Simulation summary

| Formula | Space group | Case | Functional | Remark | Result |
|---|---|---|---|---|---|
| ScAl | Pm-3m | chemical (antisite) disorder, LRO parameter S = 0.75 (S = 1 ordered, S = 0 random), ferromagnetic starting moments, static lattice, direction-averaged, two-current model with spin channels in parallel | LDA + Kubo-Greenwood on PBEsol geometries | not checked against measurements; spin mixing could raise it; relaxed without spin | residual resistivity ρ_0 156 micro-ohm cm |
| HfN | Fm-3m | randomly placed W atoms on Hf sites, 12.0 per 100 lattice sites, or 24% of the Hf sites, atoms at rest, averaged over directions | PBEsol + Kubo-Greenwood | - | residual resistivity ρ_0 137 micro-ohm cm; ρ_res/c (c = defect concentration) 11 μΩ cm per % of sites |
| Mo | Im-3m | randomly distributed Ru_Mo substitutional defects, concentration of 6.0 per 100 host sites, no thermal vibrations, isotropic average | LDA + Kubo-Greenwood on PBEsol geometries | - | residual resistivity ρ_0 13.9 micro-ohm cm; ρ_res/c (c = defect concentration) 2.3 μΩ cm per % of sites |
| TiSi2 | Fddd | randomly distributed Ta_Ti substitutional defects, mean over directions with stationary atoms, defect-to-lattice-site ratio 2.9:100, or 9% of the titanium positions | r2SCAN + Kubo-Greenwood on PBEsol geometries | the extrapolation to zero broadening is over 20% unsure; may be somewhat high, as the method gives the perfect crystal a resistivity too | residual resistivity ρ_0 4.2 micro-ohm cm; ρ_res/c (c = defect concentration) 1.5 μΩ cm per % of sites |
| CoAl | Pm-3m | antisite disorder, long-range order parameter 0.00, where 1 is ordered and 0 random, begun with parallel moments, atoms at rest, averaged over directions, two spin channels in parallel | LDA + Kubo-Greenwood on PBEsol geometries | not checked against measurements; spin mixing could raise it; the lattice partly rebuilt itself on relaxing; a cell changed shape, which a film might not allow | residual resistivity ρ_0 152 micro-ohm cm |
| Cu | Fm-3m | randomly distributed I_Cu substitutional defects, concentration of 5.8 per 100 host sites, no thermal vibrations, isotropic average | LDA + Kubo-Greenwood on PBEsol geometries | the lattice partly rebuilt itself on relaxing; a cell changed shape, which a film might not allow; not fully relaxed | residual resistivity ρ_0 48.0 micro-ohm cm; ρ_res/c (c = defect concentration) 8.3 μΩ cm per % of sites |
| CaSi2 | R-3m | chemical (antisite) disorder, direction-averaged, atomic motion neglected, long-range order 0.75, ordered limit 1, random limit 0 | LDA + Kubo-Greenwood on PBEsol geometries | not checked against measurements; the true value may be far higher, owing to localization; functionals differ widely on it; the lattice partly rebuilt itself on relaxing | residual resistivity ρ_0 556 micro-ohm cm |
| amorphous Ru48Ta12N40 (a-Ru48Ta12N40) | - | prepared by melt quenching, static atoms | r2SCAN + Kubo-Greenwood on PBEsol geometries | this method missed its lab check on glasses; some light atoms bonded to each other; a learned potential made the glass | residual resistivity 209 micro-ohm cm |
| PtAl2 | Fm-3m | randomly distributed Pt vacancies, mean over directions with stationary atoms, defect-to-lattice-site ratio 5.8:100, or 17% of the platinum positions | LDA + Kubo-Greenwood on PBEsol geometries | spin-orbit coupling, which is left out, would probably raise it | residual resistivity ρ_0 26.9 micro-ohm cm; ρ_res/c (c = defect concentration) 4.6 μΩ cm per % of sites |
| Al | Fm-3m | randomly distributed Sb_Al substitutional defects, concentration of 12.0 per 100 host sites, no thermal vibrations, isotropic average | LDA + Kubo-Greenwood on PBEsol geometries | a cell changed shape, which a film might not allow | residual resistivity ρ_0 10.2 micro-ohm cm; ρ_res/c (c = defect concentration) 0.85 μΩ cm per % of sites |
| tetragonal CuAl2 | I4/mcm, #140 | Cl randomly substituted for Al, 4% of Al sites, equivalent to 2.9 per 100 total lattice sites, no thermal vibrations, isotropic average | r2SCAN + Kubo-Greenwood on PBEsol geometries | many defects may have changed form on relaxing | residual resistivity ρ_0 33.8 micro-ohm cm; ρ_res/c (c = defect concentration) 12 μΩ cm per % of sites |